Simulation summary

* Ca2AlTaO6 (space group I4/m), at 8 GPa: MACE-MPA-0 (machine-learned potential) volume 11.0 Å³ per atom
* FeMn2Cs5O6 (space group I-42d): r²SCAN magnetic moment 0.36 μB per atom